DFT results

Calculations on the etch step (*O)SiF3 + HF(g) → *OH + SiF4(g) (HF breaking the last Si-O back bond; once the site has reacted with 2 HF) on (101) face of low cristobalite (SiO₂) bearing 4.9 F atoms per nm² (simulation box with 1.63 nm² in-plane area) with r2SCAN+rVV10 yield a length of the new O-H bond in the product of 0.97 Å.